compound; symmetry; system; method; remark; mean density of states in a window of roughly ±0.4 eV centred on EF [states/eV per atom]
PtPd₂Li₂SN₈; C2/m; -; PW91; -; 0.571
NbW2Mo2Si10; Fmmm; +1.6% biaxial strain in the (100) plane, other dimensions held; PBE; -; 0.222
VHfO₄; Pc; spin-paired calculation; r²SCAN; doubtful; 0.535
In₂Co₃Te₂; R-3m; spin-paired calculation; BLYP; -; 1.024
Mg₂Ca; P6₃/mmc; -; PBEsol; -; 0.680
Pt₄SSe₃Te₄; P3m1; +1% uniaxial strain parallel to [0001]; LDA; -; 0.353
Ti₃ZrN₄; Imma; -; r²SCAN; -; 0.410
Ta2NbN3; P3; -; PBEsol; -; 0.116